Computed values

r²SCAN+D3(BJ) predicts that TaMo3Se8 in Cm has a ΔHf of -0.8 eV/atom. DFT-r2SCAN predicts that PdAu2Cu3Sn6 in R3 has a ΔHf of -0.1 eV/atom. PW91 gives ordered YHfZr1.5Ti0.5 in Fmm2 (remark: doubtful: it includes the strain energy of another functional's geometry) a ΔHf of 0.1 eV/atom. SevenNet-l3i5 (machine-learned potential) predicts that NiAl3 in R-3m has a ΔHf of -0.2 eV/atom. As measured, NiAl3 (orthorhombic, Pnma) has a formation enthalpy of -150.6 kJ/mol (298 K). PBE+D3 gives ordered Ge0.875Si0.125 in C2/m (remark: doubtful: it includes the strain energy of another functional's geometry) a ΔHf of 0.0 eV/atom. DFT-PBEsol predicts that Zr2Hf2CN3 in I4/mmm has a ΔHf of -1.8 eV/atom. PET-OMat-S (machine-learned potential) predicts that ordered Mg0.5Cd0.5Te0.5Se0.5 in I212121 has a ΔHf of -0.8 eV/atom. DFT (LDA) gives Zr2NiPtGe2 in P-4m2 (remark: doubtful: it includes the strain energy of another functional's geometry) a ΔHf of -0.9 eV/atom. DFT-PBEsol predicts that CoAgAl2 in P4/mmm has a ΔHf of -0.3 eV/atom. DFT (LDA) predicts that LaPd2Sb2 in P4/nmm has a ΔHf of -0.9 eV/atom. DFT (LDA) gives B4P3N in Cm a ΔHf of -0.4 eV/atom. DFT (LDA) predicts that B4SbAs3 in P-43m has a ΔHf of 0.1 eV/atom. PET-MAD-S 1.6 (machine-learned potential) predicts that TiTaAlC in P63mc has a ΔHf of -0.8 eV/atom. rev-vdW-DF2 predicts that a 2D form of alpha-SnO (1 monolayer) has a ΔHf of -1.4 eV/atom. PET-OMat-S (machine-learned potential) predicts that PbCdSnTe2Se in Cm has a ΔHf of -0.4 eV/atom. DFT (LDA) gives HfZrVRe3 in P63mc (remark: doubtful: it includes the strain energy of another functional's geometry) a ΔHf of -0.3 eV/atom. PET-OMat-S (machine-learned potential) gives PtNi3Ge2Si2 in Amm2 a ΔHf of -0.3 eV/atom. MACE-MPA-0+D3(BJ) (machine-learned potential) gives ordered Li4Sr0.5Ca0.5B2O6 in P2/m a ΔHf of -2.6 eV/atom. PET-MAD-S 1.6 (machine-learned potential) predicts that Nb4TaC3N2 in Amm2 has a ΔHf of -0.8 eV/atom. DFT-r2SCAN predicts that ordered PbSe0.8Te0.2 in C2/m (remark: doubtful: it includes the strain energy of another functional's geometry) has a ΔHf of -0.7 eV/atom. PET-MAD-S 1.6 (machine-learned potential) gives Cs2PtCl3F3 in Fmm2 a ΔHf of -2.0 eV/atom. DFT-PBE predicts that ordered Hf0.5Ti0.5Si2 in F222 has a ΔHf of -0.5 eV/atom. PBE+D3 gives In6P4SbAs in Cm (remark: doubtful: it includes the strain energy of another functional's geometry) a ΔHf of -0.2 eV/atom. AM05 gives ordered In0.5Ga0.5Sb in Cm (remark: doubtful: it includes the strain energy of another functional's geometry) a ΔHf of 0.0 eV/atom. revPBE+D3(BJ) predicts that Zn2PI in R3m (remark: doubtful: it includes the strain energy of another functional's geometry) has a ΔHf of -0.3 eV/atom. DFT-PBEsol predicts that Zr2AsP3S12 in Pm (remark: doubtful: it includes the strain energy of another functional's geometry) has a ΔHf of -0.7 eV/atom. r²SCAN+D3(BJ) gives ordered In0.6Ga0.2Al0.2P0.4As0.6 in Cm (remark: doubtful: it includes the strain energy of another functional's geometry) a ΔHf of -0.4 eV/atom. PBE+D3(BJ) gives a sheet of 1T-Nb2CS2 in P-3m1 (1 layer) a ΔHf of -0.9 eV/atom. SevenNet-0 (machine-learned potential) predicts that AgCuIn4 in I422 has a ΔHf of 0.0 eV/atom. DFT-PBE predicts that Mg3Sn2PbS3Se3 in Cm has a ΔHf of -0.8 eV/atom. MACE-MPA-0 (machine-learned potential) gives ordered Zr0.25Hf0.25Ti0.5O2 in C222 a ΔHf of -3.4 eV/atom. DFT-r2SCAN predicts that Co2Ni2PtCuAl6 in Pmm2 (remark: doubtful: it includes the strain energy of another functional's geometry) has a ΔHf of -0.6 eV/atom.